crystal  space group  method  θ_D from elastic constants [K]
BaCaBiPO6  R3, #146  DFT (PBEsol)  399.0
intermetallic HfZrAuAg  P4mm, #99  DFT (PBEsol)  275.7
Sc2ZnO4  R3m  DFT (PBEsol)  532.8
rubidium scandium fluoride (RbSc2F7)  Cmmm, #65  DFT (PBEsol)  459.6